{"compound": "Lu4Zr3O12", "space_group": "#2", "method": "DFT-r2SCAN", "κph,a (300 K, r2SCAN BTE) [W m-1 K-1]": 4.68, "lattice thermal conductivity along the b axis at 300 K (BTE, r2SCAN) [W m-1 K-1]": 5.43, "lattice contribution to the c-axis thermal conductivity at 300 K from Boltzmann transport theory at the r2SCAN level [W m-1 K-1]": 4.35, "phonon mean free path at which the normalized cumulative κL reaches 0.5 (BTE with r2SCAN, T = 300 K) [nm]": 53.6, "mean κ_lat at 300 K with no phonon–isotope scattering (r2SCAN phonon BTE) [W m-1 K-1]": 4.92, "relative weight of four-phonon processes in the scattering of heat-conducting phonons at 300 K (r2SCAN Boltzmann transport) [%]": 7.7}
{"compound": "BeW6O12", "space_group": "P1", "method": "DFT-r2SCAN", "κph,a (300 K, r2SCAN BTE) [W m-1 K-1]": 20.18, "lattice thermal conductivity along the b axis at 300 K (BTE, r2SCAN) [W m-1 K-1]": 15.97, "lattice contribution to the c-axis thermal conductivity at 300 K from Boltzmann transport theory at the r2SCAN level [W m-1 K-1]": 21.40, "phonon mean free path at which the normalized cumulative κL reaches 0.5 (BTE with r2SCAN, T = 300 K) [nm]": 238.7, "mean κ_lat at 300 K with no phonon–isotope scattering (r2SCAN phonon BTE) [W m-1 K-1]": 18.73, "relative weight of four-phonon processes in the scattering of heat-conducting phonons at 300 K (r2SCAN Boltzmann transport) [%]": 2.6}
{"compound": "NdZnPO", "space_group": "#166", "method": "DFT-r2SCAN", "κph,a (300 K, r2SCAN BTE) [W m-1 K-1]": 11.20, "lattice thermal conductivity along the b axis at 300 K (BTE, r2SCAN) [W m-1 K-1]": 11.20, "lattice contribution to the c-axis thermal conductivity at 300 K from Boltzmann transport theory at the r2SCAN level [W m-1 K-1]": 6.23, "phonon mean free path at which the normalized cumulative κL reaches 0.5 (BTE with r2SCAN, T = 300 K) [nm]": 88.2, "mean κ_lat at 300 K with no phonon–isotope scattering (r2SCAN phonon BTE) [W m-1 K-1]": 9.84, "relative weight of four-phonon processes in the scattering of heat-conducting phonons at 300 K (r2SCAN Boltzmann transport) [%]": 6.6}
{"compound": "Cu2SiS3", "space_group": "#36", "lab value": "thermal conductivity = 2.3 W/(m K) (high-temperature form, 300 K)", "method": "DFT-r2SCAN", "κph,a (300 K, r2SCAN BTE) [W m-1 K-1]": 5.81, "lattice thermal conductivity along the b axis at 300 K (BTE, r2SCAN) [W m-1 K-1]": 5.82, "lattice contribution to the c-axis thermal conductivity at 300 K from Boltzmann transport theory at the r2SCAN level [W m-1 K-1]": 6.30, "phonon mean free path at which the normalized cumulative κL reaches 0.5 (BTE with r2SCAN, T = 300 K) [nm]": 209.1, "mean κ_lat at 300 K with no phonon–isotope scattering (r2SCAN phonon BTE) [W m-1 K-1]": 6.01, "relative weight of four-phonon processes in the scattering of heat-conducting phonons at 300 K (r2SCAN Boltzmann transport) [%]": 14.6}
{"compound": "Cu2ZnSiSe2S2", "space_group": "#5", "method": "DFT-r2SCAN", "κph,a (300 K, r2SCAN BTE) [W m-1 K-1]": 5.67, "lattice thermal conductivity along the b axis at 300 K (BTE, r2SCAN) [W m-1 K-1]": 5.68, "lattice contribution to the c-axis thermal conductivity at 300 K from Boltzmann transport theory at the r2SCAN level [W m-1 K-1]": 5.82, "phonon mean free path at which the normalized cumulative κL reaches 0.5 (BTE with r2SCAN, T = 300 K) [nm]": 174.7, "mean κ_lat at 300 K with no phonon–isotope scattering (r2SCAN phonon BTE) [W m-1 K-1]": 5.76, "relative weight of four-phonon processes in the scattering of heat-conducting phonons at 300 K (r2SCAN Boltzmann transport) [%]": 12.1}
{"compound": "sodium bismuth tungstate", "space_group": "#82", "method": "DFT-r2SCAN", "κph,a (300 K, r2SCAN BTE) [W m-1 K-1]": 1.35, "lattice thermal conductivity along the b axis at 300 K (BTE, r2SCAN) [W m-1 K-1]": 1.35, "lattice contribution to the c-axis thermal conductivity at 300 K from Boltzmann transport theory at the r2SCAN level [W m-1 K-1]": 1.13, "phonon mean free path at which the normalized cumulative κL reaches 0.5 (BTE with r2SCAN, T = 300 K) [nm]": 5.1, "mean κ_lat at 300 K with no phonon–isotope scattering (r2SCAN phonon BTE) [W m-1 K-1]": 1.28, "relative weight of four-phonon processes in the scattering of heat-conducting phonons at 300 K (r2SCAN Boltzmann transport) [%]": 12.0}
{"compound": "4H-gallium nitride", "lab value": "GaN (wurtzite, P63mc): thermal conductivity = 215 W/(m K) (in the basal plane, low defect density, natural isotopes), thermal conductivity = 225 W/(m K) (along c, low defect density, natural isotopes)", "method": "DFT-r2SCAN", "κph,a (300 K, r2SCAN BTE) [W m-1 K-1]": 183.60, "lattice thermal conductivity along the b axis at 300 K (BTE, r2SCAN) [W m-1 K-1]": 183.60, "lattice contribution to the c-axis thermal conductivity at 300 K from Boltzmann transport theory at the r2SCAN level [W m-1 K-1]": 158.30, "phonon mean free path at which the normalized cumulative κL reaches 0.5 (BTE with r2SCAN, T = 300 K) [nm]": 287.0, "mean κ_lat at 300 K with no phonon–isotope scattering (r2SCAN phonon BTE) [W m-1 K-1]": 242.00, "relative weight of four-phonon processes in the scattering of heat-conducting phonons at 300 K (r2SCAN Boltzmann transport) [%]": 5.0}
{"compound": "AgMg2AlSe4", "space_group": "I-42m", "method": "r2SCAN+rVV10", "κph,a (300 K, r2SCAN BTE) [W m-1 K-1]": 2.55, "lattice thermal conductivity along the b axis at 300 K (BTE, r2SCAN) [W m-1 K-1]": 2.55, "lattice contribution to the c-axis thermal conductivity at 300 K from Boltzmann transport theory at the r2SCAN level [W m-1 K-1]": 2.50, "phonon mean free path at which the normalized cumulative κL reaches 0.5 (BTE with r2SCAN, T = 300 K) [nm]": 55.4, "mean κ_lat at 300 K with no phonon–isotope scattering (r2SCAN phonon BTE) [W m-1 K-1]": 2.56, "relative weight of four-phonon processes in the scattering of heat-conducting phonons at 300 K (r2SCAN Boltzmann transport) [%]": 26.4}
{"compound": "Ag2ZnGeTe4", "space_group": "#7", "method": "r2SCAN+rVV10", "κph,a (300 K, r2SCAN BTE) [W m-1 K-1]": 1.00, "lattice thermal conductivity along the b axis at 300 K (BTE, r2SCAN) [W m-1 K-1]": 0.83, "lattice contribution to the c-axis thermal conductivity at 300 K from Boltzmann transport theory at the r2SCAN level [W m-1 K-1]": 0.97, "phonon mean free path at which the normalized cumulative κL reaches 0.5 (BTE with r2SCAN, T = 300 K) [nm]": 46.0, "mean κ_lat at 300 K with no phonon–isotope scattering (r2SCAN phonon BTE) [W m-1 K-1]": 0.94, "relative weight of four-phonon processes in the scattering of heat-conducting phonons at 300 K (r2SCAN Boltzmann transport) [%]": 23.5}
{"compound": "BeGa2GeN4", "space_group": "I-4", "method": "r2SCAN+rVV10", "κph,a (300 K, r2SCAN BTE) [W m-1 K-1]": 79.32, "lattice thermal conductivity along the b axis at 300 K (BTE, r2SCAN) [W m-1 K-1]": 79.32, "lattice contribution to the c-axis thermal conductivity at 300 K from Boltzmann transport theory at the r2SCAN level [W m-1 K-1]": 74.17, "phonon mean free path at which the normalized cumulative κL reaches 0.5 (BTE with r2SCAN, T = 300 K) [nm]": 230.8, "mean κ_lat at 300 K with no phonon–isotope scattering (r2SCAN phonon BTE) [W m-1 K-1]": 88.89, "relative weight of four-phonon processes in the scattering of heat-conducting phonons at 300 K (r2SCAN Boltzmann transport) [%]": 1.8}
{"compound": "BeScAlTiO6", "space_group": "#33", "method": "DFT-r2SCAN", "κph,a (300 K, r2SCAN BTE) [W m-1 K-1]": 3.24, "lattice thermal conductivity along the b axis at 300 K (BTE, r2SCAN) [W m-1 K-1]": 1.81, "lattice contribution to the c-axis thermal conductivity at 300 K from Boltzmann transport theory at the r2SCAN level [W m-1 K-1]": 2.20, "phonon mean free path at which the normalized cumulative κL reaches 0.5 (BTE with r2SCAN, T = 300 K) [nm]": 5.6, "mean κ_lat at 300 K with no phonon–isotope scattering (r2SCAN phonon BTE) [W m-1 K-1]": 2.43, "relative weight of four-phonon processes in the scattering of heat-conducting phonons at 300 K (r2SCAN Boltzmann transport) [%]": 10.2}
{"compound": "palladium(II) bromide", "space_group": "#14", "method": "r2SCAN+rVV10", "κph,a (300 K, r2SCAN BTE) [W m-1 K-1]": 0.97, "lattice thermal conductivity along the b axis at 300 K (BTE, r2SCAN) [W m-1 K-1]": 1.35, "lattice contribution to the c-axis thermal conductivity at 300 K from Boltzmann transport theory at the r2SCAN level [W m-1 K-1]": 1.98, "phonon mean free path at which the normalized cumulative κL reaches 0.5 (BTE with r2SCAN, T = 300 K) [nm]": 17.9, "mean κ_lat at 300 K with no phonon–isotope scattering (r2SCAN phonon BTE) [W m-1 K-1]": 1.43, "relative weight of four-phonon processes in the scattering of heat-conducting phonons at 300 K (r2SCAN Boltzmann transport) [%]": 12.7}